DFT results

r2SCAN meta-GGA run on zincblende InP in F-43m, pair made of a magnesium atom occupying an indium lattice site and antisite phosphorus on the indium sublattice (Mg_{In}–P_{In}), charge -1, C1 symmetry, local vibrational mode: the 7th highest of 14 found about its light atoms, mostly of atoms other than the defect's P and Mg, in a phonon gap (remark: its lab check passed, but had no case like this; further local modes may be missing) finished: vibrational frequency in the harmonic approximation = 274 1/cm, harmonic mode frequency ω (defect Mg as ²⁶Mg instead of ²⁴Mg) = 274 1/cm
r2SCAN on r2SCAN+rVV10 geometries run on Si(100)-(2×1) with two Br atoms per dimer, one at each end, Ga atom (in C2H6Ga; bonded to 2 C, and to Br of the surface) of reacted GaMe3 (split into C2H6BrGa (with Br from the slab, with no bond to the surface) and CH3 (on Si)), surface coverage 0.85 nm⁻² (remark: other products may be lower) finished: ground-state Bader charge of Ga = 1.26 e, final-state Bader charge of Ga, including the core-hole charge = 1.50 e, extra electrons in the adsorbate's Bader volumes with the core hole relative to the ground state (overestimate of charge transfer) = 0.35